Formula; System; Functional; Remark; ΔBE (Ta 4f, Fermi-referenced solid minus vacuum-referenced TaF5 gas) [eV]; Shift in the tantalum 4f binding energy from its average in the interior of the electrode in the structure without the defect [eV]; Ta 4f core-level shift in the initial-state approximation, relative to the average for atoms inside the electrode in the absence of the defect [eV]; Final-state contribution to the Ta 4f core-level shift relative to the mean line inside the electrode without the defect [eV]
TaN(001)/a-Al2O3/TaN(001) MIM structure with 4.8 added oxygen atoms per nm²; "Ta atom (bonded to 5 N at 2.06 to 2.32 Å and 1 F at 2.21 Å; bonded to the added F; in the electrode's outer plane) at F on O's site (2.1 Å into the amorphous Al2O3 from the electrode's outer plane) in a stack"; PBEsol ΔSCF on r2SCAN geometries; "atoms' shifts narrowly missed their lab check; one small model of the interface; the stack has a lower, rebuilt form"; -10.95; 0.33; 0.30; 0.03